First-principles data

At the transition-state theory on rev-vdW-DF2//r²SCAN+rVV10 level, the etch step (*Ge)2SiF2 + HF(g) → (*Ge)SiF3 + *GeH (HF breaking the Si-Ge back bond; once the site has reacted with 1 F2; Ge in place of three of the site's Si neighbours) on Si(100)-(2×1), with one F on each dimer atom (1.18 nm² cell) (remark: r2SCAN+rVV10 missed its lab check on barriers) shows a log10(rate/s⁻¹) per free site, from the gas at 1 Torr and 25 °C of -12.0, a log10(rate/s⁻¹) per free site, from the gas at 1 Torr and 250 °C of -5.9, a log10(rate/s⁻¹) per free site, from the gas at 1 Torr and 600 °C of -2.5, a log10 of the first-order rate constant in s⁻¹ for reaction of the adsorbed reactant at 25 °C of -6.2 and a log10 of the first-order rate constant in s⁻¹ for reaction of the adsorbed reactant at 250 °C of 1.5.

According to transition-state theory on r²SCAN+rVV10, the etch step (*O)2SiF2 + CF3(g) → (*O)SiF2(CF3) + *O• (CF3• breaking the Si-O back bond, from the Si side) on amorphous SiO2 with 4.1 F per nm² (at a site with one Si that starts bonded to F at 1.56, F at 1.58, O at 1.60 and O at 1.61 Å, whose 1.61 Å bond breaks, 1.45 nm² cell) (remark: this method missed its lab check on barriers; a lower path may exist; one patch of a glass that a learned potential made; one site of one small amorphous model; semilocal DFT tends to lower or remove radicals' barriers; the surface is metastable, as it has a lower form) has a log10(r/s⁻¹) for barrier crossing per vacant site from the gas at 1 Torr and 25 °C of -41.5, a log10(r/s⁻¹) for barrier crossing per vacant site from the gas at 1 Torr and 250 °C of -23.0, a log10(r/s⁻¹) for barrier crossing per vacant site from the gas at 1 Torr and 600 °C of -12.9, a base-10 logarithm of the first-order rate constant in s⁻¹ for reaction of the adsorbed reactant at 25 °C of -33.2 and a base-10 logarithm of the first-order rate constant in s⁻¹ for reaction of the adsorbed reactant at 250 °C of -13.8.